DFT results

Crystal, Space group, Case, Theory, Remark, Result
Y4PdAg2Ga, R-3m, -, PBEsol, -, E_f -0.6 eV per atom
Cs₆Ca₆SeI₁₇, Cm, -, HSE06, -, unit cell dimension a 16.12 angstrom; unit-cell parameter b 14.00 angstrom; length of lattice vector c 12.04 angstrom
(110)-oriented AgCu₅Zn₄ surface, P4/mmm, 6.2-Å-thick slab, PBEsol, -, calculated band gap 0.0 eV
La₈Rh₅Ag, I4̄, -, r2SCAN, -, unit cell dimension a 9.171 angstrom; length of lattice vector c 8.893 angstrom
Sr3Ca3HfO8, C2/m, -, mBJ, doubtful, direction-averaged hole mass m_h (harmonic mean) 1.332 m₀
WPt₂Ge₃, Pmc2₁, "point defect Geᵢ[0], supercell size: 24 atoms, reference: pure elements", PBEsol, -, energy of formation 4.7 eV
Ca₂Au₃Sn₂, C2/m, "point defect V_{Sn}[0] (13-fold site), supercell size: 42 atoms, reference: pure elements", PBEsol, doubtful, energy of formation 1.6 eV
CsCdAs₃O₆, R3, "point defect F_{O} (next to 1 As), 16.7% F-doped", PBEsol, -, length of lattice vector c 7.860 angstrom
Ta₃Nb₄N₇, I4/mmm, -, PBEsol, -, bulk elastic modulus 341 GPa
(110)-oriented TiTa₄Mo₅ surface, P4/mmm, 9.0-Å-thick slab, HSE06, -, calculated band gap 0.0 eV
CsTe₂O₆, Fd3̄m, "point defect V_{Cs}[0], 36-atom host supercell", mBEEF, -, electronic density of states near the Fermi level (within about 0.4 eV) 0.075 states/eV per atom
AlBAs₂, Cm, -, optB86b-vdW, -, calculated maximum bandgap in the neighbourhood of the Fermi energy 0.476 eV; calculated highest occupied to lowest unoccupied eigenvalue gap 0.476 eV
Cu₂AlGaBr₈, C2, -, HSE06, -, calculated band gap 3.6 eV
AgCu₃Zn₄, P4/mmm, "point defect Cd_{Cu} (site 3 of 3), 1-in-12 replacement", PET-OMAD-S (machine-learned potential), -, energy of substitution 0.6 eV
Hf2Zr6ON, Fm-3m, -, r2SCAN, -, calculated band gap 0.0 eV
AuSbS₂, P1̄, "point defect Hf_{Sb}, 1-in-8 replacement", PBEsol, -, energy of substitution -2.7 eV
Sr₂IrCu₃Ga₄, P4̄m2, "point defect V_{Cu}[0] (4-fold site), 30-atom host supercell", HSE06, -, electronic density of states near the Fermi level (within about 0.4 eV) 0.404 states/eV per atom
RuNi₂Cu₂Al₅, -, "(110)-oriented film, ~8 Å thick, indexed on the ordered crystal's axes, outermost Al replaced by In", PBEsol, -, work function Φ 4.2 eV
La₅Ni₂Sb, Fmmm, "point defect Bi_{Sb}, 1-in-4 replacement", PBEsol, -, energy of substitution 0.5 eV
Pt3Se4, R-3m, "neutral N interstitial, 28-atom cell", HSE06, -, electronic density of states near the Fermi level (within about 0.4 eV) 0.303 states/eV per atom
(110)-oriented ScCuSe₂ surface, C2/m, 11.1-Å-thick slab, HSE12s, doubtful: it includes the strain energy of another functional's geometry, γ_surf 0.6 J m⁻²
(100)-oriented Ag₂CuSbSe₄ surface, I4̄2m, 14.3-Å-thick slab, BEEF-vdW, -, work function Φ 5.2 eV
TiIrCoSi, F4̄3m, "point defect Mg_{Ti}, 12.5% Mg-doped", vdW-DF2, not the ground state, net spin magnetization integrated over the cell 14 μ_B; max. atomic spin moment m_s 1.342 μ_B
AsSeBr, P2₁/m, -, HSE06+D3, -, average volume per atom 27 Å3/atom
Ti2Mo2CN, Imm2, -, PET-MAD-S 1.6 (machine-learned potential), -, arithmetic mean of the Voigt and Reuss shear moduli 91.05 GPa; Young's modulus (Voigt–Reuss–Hill average) 239.1 GPa; isotropic Poisson ratio (VRH) 0.313; polycrystalline longitudinal sound velocity 6.920 km s⁻¹; aggregate shear-wave velocity V_S 3.609 km s⁻¹; Debye temperature derived from elastic moduli 519.1 K
GaAlBAs3, Cm, "Sn substituting for As (site 1 of 3), 1 in 18", EV93, -, calculated maximum bandgap in the neighbourhood of the Fermi energy 0.381 eV; calculated highest occupied to lowest unoccupied eigenvalue gap 0.000 eV
HfZrTi₂S₈, P2/m, -, HSE06+D3(BJ), -, median energy of optical excitations 4.035 eV
Ca3Sc2HfAs6, C2/m, "(010) surface, 11.8 Å film", MACE-MPA-0 (machine-learned potential), -, γ_surf 0.8 J m⁻²
HgTeCl, P-1, "sheet, 1 layer", HSE06+D3, -, electron affinity (EA) 3.8 eV
Hf9Zr6PSe20Te9, P31m, -, rVV10, -, electronic density of states near the Fermi level (within about 0.4 eV) 0.222 states/eV per atom
2H-CuAlO2, P63/mmc, "P substituting for Cu, 1 in 8", mTASK, "doubtful: the moment doesn't fit the electron count, so bands are partly filled on this k-mesh", net spin magnetization integrated over the cell 1 μ_B; max. atomic spin moment m_s 0.258 μ_B
(100)-oriented K₂TlPO₄ surface, Imm2, 14.2-Å-thick slab, HSE06, -, calculated band gap 3.6 eV